Calculated properties

At the DFT-PBE level, a hafnium-for-titanium substitution (HfTi) in tetragonal TiWAl4 (I-4m2, No. 119) (1 in 4) shows a DOS near EF (about ±0.4 eV) of 0.592 states/eV per atom.